polar o-ZrO2 co-doped on the cation sublattice with Ge (3.12%) and Sn (3.12%), zero external stress, single Zr30GeSnO64 SQS cell, concerted ferroelectric switching by O migration across the cation layers via Pbcm; LDA (remark: not checked against measurements); ferroelectric switching energy barrier 131.6 meV per formula unit; end-point energy difference of the switching path (final minus initial) at fixed dopant arrangement 1.0 meV per formula unit; Ps along c (ΔP/2) 71.3 μC/cm²
Sr and Ti co-doped wurtzite AlN (12.5% and 12.5% of cation sites, respectively), zero external stress, single Al36Sr6Ti6N48 SQS cell, concerted ferroelectric switching via layered hexagonal geometry; r2SCAN+rVV10 (remark: not checked against measurements); ferroelectric switching energy barrier 216.4 meV per formula unit; end-point energy difference of the switching path (final minus initial) at fixed dopant arrangement -5.2 meV per formula unit; Ps along c (ΔP/2) 123.0 μC/cm²
Y-substituted polar orthorhombic HfO2 with Y on 6.25% of cation sites and 1.56% of the O sites vacant to compensate it, (001) film, +1% biaxial strain, one Hf30Y2O63 SQS, lowest-barrier unconstrained switching path found, 32 f.u.; HSE06 on r2SCAN+rVV10 geometries (remark: not checked against measurements; the path passes a structure below both polar states); ferroelectric switching energy barrier 16.8 meV per formula unit
polar orthorhombic (Pca21) HfO2 with Ba on 6.25% of the cation sites and compensating vacancies on 3.12% of the O sites, (001) film at -2% biaxial strain, one quasi-random Hf30Ba2O62 cell, uniform polarization reversal with oxygen crossing the cation planes, through Pbcm; LDA (remark: not checked against measurements); ferroelectric switching energy barrier 129.2 meV per formula unit; end-point energy difference of the switching path (final minus initial) at fixed dopant arrangement 0.0 meV per formula unit; Ps along c (ΔP/2) 59.8 μC/cm²
Sc-substituted polar orthorhombic Hf0.5Zr0.5O2 with Sc on 12.5% of cation sites and 3.12% of the O sites vacant to compensate it, biaxially strained (0%) (111) film, single Hf14Zr14Sc4O62 SQS, coherent polarization reversal by exchange of the polar and nonpolar spacer layers; LDA (remark: not checked against measurements); ferroelectric switching energy barrier 38.6 meV per formula unit; end-point energy difference of the switching path (final minus initial) at fixed dopant arrangement 33.9 meV per formula unit; Ps along c (ΔP/2) 40.5 μC/cm²
Zn-substituted polar orthorhombic ZrO2 with Zn on 3.12% of cation sites and 1.56% of the O sites vacant to compensate it, biaxially strained (+2%) (111) film, single Zr31ZnO63 SQS, coherent polarization reversal by exchange of the polar and nonpolar spacer layers; PBEsol (remark: not checked against measurements); ferroelectric switching energy barrier 25.0 meV per formula unit; end-point energy difference of the switching path (final minus initial) at fixed dopant arrangement 11.8 meV per formula unit; Ps along c (ΔP/2) 43.9 μC/cm²
Ca and Zr co-doped wurtzite AlN (16.7% and 16.7% of cation sites, respectively), (0001) epitaxial film, biaxial strain of +2%, alloy modelled by one Al32Ca8Zr8N48 SQS, spatially uniform P reversal passing through hexagonal BN-like layers; LDA (remark: not checked against measurements); ferroelectric switching energy barrier 154.5 meV per formula unit; end-point energy difference of the switching path (final minus initial) at fixed dopant arrangement -18.7 meV per formula unit; Ps along c (ΔP/2) 97.7 μC/cm²
polar o-HfO2 co-doped on the cation sublattice with Mg (3.12%) and Ta (6.25%), 0 GPa, one Hf29Ta2MgO64 quasirandom supercell, spatially uniform +P to −P switching, tetragonal pathway; r2SCAN+rVV10 (remark: not checked against measurements); ferroelectric switching energy barrier 79.3 meV per formula unit; end-point energy difference of the switching path (final minus initial) at fixed dopant arrangement -1.5 meV per formula unit; Ps along c (ΔP/2) 54.0 μC/cm²
wurtzite ZnO with Cd on 25% of the cation sites, (0001) film at 0% biaxial strain, one quasi-random Zn36Cd12O48 cell, uniform polarization reversal through the layered hexagonal structure; LDA (remark: not checked against measurements); ferroelectric switching energy barrier 241.9 meV per formula unit; end-point energy difference of the switching path (final minus initial) at fixed dopant arrangement 0.7 meV per formula unit; Ps along c (ΔP/2) 82.0 μC/cm²
polar o-Hf0.5Zr0.5O2 co-doped on the cation sublattice with Al (12.5%) and Mo (6.25%), zero external stress, single Hf13Zr13Al4Mo2O64 SQS cell, concerted ferroelectric switching by O migration across the cation layers via Pbcm; r2SCAN (remark: not checked against measurements); ferroelectric switching energy barrier 178.2 meV per formula unit; end-point energy difference of the switching path (final minus initial) at fixed dopant arrangement 6.2 meV per formula unit; Ps along c (ΔP/2) 86.3 μC/cm²
polar orthorhombic Hf0.5Zr0.5O2 containing Si on 3.12% of cation sites and uncompensated V_O on 3.12% of O sites, zero external stress, single Zr16Hf15SiO62 SQS cell, concerted ferroelectric switching by O migration across the cation layers via Pbcm; HSE06 on r2SCAN+rVV10 geometries (remark: not checked against measurements); ferroelectric switching energy barrier 165.5 meV per formula unit
polar orthorhombic (Pca21) HfO2 with Sn on 6.25% of the cation sites, (001) film at -2% biaxial strain, one quasi-random Hf30Sn2O64 cell, uniform polarization reversal with the polar and spacer layers swapping roles; r2SCAN (remark: not checked against measurements); ferroelectric switching energy barrier 89.2 meV per formula unit; end-point energy difference of the switching path (final minus initial) at fixed dopant arrangement 0.0 meV per formula unit; Ps along c (ΔP/2) 57.4 μC/cm²
polar orthorhombic (Pca21) ZrO2 with Si on 3.12% of the cation sites and Sn on 3.12% of the cation sites, stress-free, one quasi-random Zr30SiSnO64 cell, lowest unconstrained path found for polarization reversal in 32 formula units; HSE06 on r2SCAN+rVV10 geometries (remark: not checked against measurements; the path passes a structure below both polar states); ferroelectric switching energy barrier 1.2 meV per formula unit
S-for-anion substituted Pca21 HfO2, 3.12% of the anion sites, uniform switching with interconversion of polar and spacer layers, Hf32O62S2 supercell, no external stress; r2SCAN+rVV10 (remark: not checked against measurements); ferroelectric switching energy barrier 93.3 meV per formula unit; end-point energy difference of the switching path (final minus initial) at fixed dopant arrangement 40.6 meV per formula unit; Ps along c (ΔP/2) 54.9 μC/cm²
polar orthorhombic (Pca21) HfO2 with Ba on 3.12% of the cation sites and Mo on 3.12% of the cation sites, stress-free, one quasi-random Hf30BaMoO64 cell, lowest unconstrained path found for polarization reversal in 32 formula units; r2SCAN (remark: not checked against measurements); ferroelectric switching energy barrier 35.9 meV per formula unit
Li and Ta co-doped wurtzite AlN (8.33% and 8.33% of cation sites, respectively), zero external stress, single Al40Li4Ta4N48 SQS cell, concerted ferroelectric switching via layered hexagonal geometry; PBEsol (remark: not checked against measurements); ferroelectric switching energy barrier 55.3 meV per formula unit; end-point energy difference of the switching path (final minus initial) at fixed dopant arrangement -7.2 meV per formula unit; Ps along c (ΔP/2) 117.5 μC/cm²
wurtzite Al0.67Sc0.33N with Mg on 4.17% of the cation sites and Ti on 4.17% of the cation sites, stress-free, one quasi-random Al28Sc16Ti2Mg2N48 cell, lowest unconstrained path found for polarization reversal in 48 formula units; r2SCAN+rVV10 (remark: not checked against measurements); ferroelectric switching energy barrier 41.5 meV per formula unit
polar o-Hf0.5Zr0.5O2 co-doped on the cation sublattice with Al (6.25%) and W (3.12%), zero external stress, single Zr15Hf14Al2WO64 SQS cell, concerted ferroelectric switching by O migration across the cation layers via Pbcm; r2SCAN+rVV10 (remark: not checked against measurements); ferroelectric switching energy barrier 152.2 meV per formula unit; end-point energy difference of the switching path (final minus initial) at fixed dopant arrangement 8.7 meV per formula unit; Ps along c (ΔP/2) 77.6 μC/cm²
polar orthorhombic (Pca21) Hf0.5Zr0.5O2 with Y on 3.12% of the cation sites and H on 1.56% of the anion sites, stress-free, one quasi-random Zr16Hf15YO63H cell, lowest unconstrained path found for polarization reversal in 32 formula units; LDA (remark: not checked against measurements; its saddle is one of uniform reversal); ferroelectric switching energy barrier 49.2 meV per formula unit
polar orthorhombic (Pca21) Hf0.5Zr0.5O2 with Mg on 6.25% of the cation sites and Nb on 12.5% of the cation sites, stress-free, one quasi-random Hf13Zr13Nb4Mg2O64 cell, lowest unconstrained path found for polarization reversal in 32 formula units; r2SCAN (remark: not checked against measurements); ferroelectric switching energy barrier 33.6 meV per formula unit
wurtzite Al0.75Sc0.25N with Zn on 4.17% of the cation sites and Zr on 4.17% of the cation sites, stress-free, one quasi-random Al32Sc12Zr2Zn2N48 cell, uniform polarization reversal through the layered hexagonal structure; LDA (remark: not checked against measurements); ferroelectric switching energy barrier 64.9 meV per formula unit; end-point energy difference of the switching path (final minus initial) at fixed dopant arrangement 9.7 meV per formula unit; Ps along c (ΔP/2) 111.8 μC/cm²
Si-doped wurtzite Al0.75Sc0.25N with Si on 6.25% of cation sites and charge-compensating vacancies on 2.08% of cation sites, (0001) epitaxial film, biaxial strain of -3%, alloy modelled by one Al32Sc12Si3N48 SQS, spatially uniform P reversal passing through hexagonal BN-like layers; PBEsol (remark: not checked against measurements); ferroelectric switching energy barrier 452.0 meV per formula unit; end-point energy difference of the switching path (final minus initial) at fixed dopant arrangement -2.8 meV per formula unit; Ps along c (ΔP/2) 132.1 μC/cm²
polar o-ZrO2 co-doped on the cation sublattice with Ca (6.25%) and Mo (6.25%), zero stress, single Zr28Ca2Mo2O64 SQS cell, homogeneous polarization switching with polar and spacer layers interchanged; HSE06 on r2SCAN+rVV10 geometries (remark: not checked against measurements); ferroelectric switching energy barrier 15.7 meV per formula unit
polar o-Hf0.5Zr0.5O2 co-doped on the cation sublattice with Y (9.38%) and V (9.38%), zero external stress, single Hf13Zr13Y3V3O64 SQS cell, concerted ferroelectric switching by O migration across the cation layers via Pbcm; r2SCAN+rVV10 (remark: not checked against measurements; the polar phase is strongly distorted); ferroelectric switching energy barrier 107.7 meV per formula unit; end-point energy difference of the switching path (final minus initial) at fixed dopant arrangement 13.0 meV per formula unit; Ps along c (ΔP/2) 82.0 μC/cm²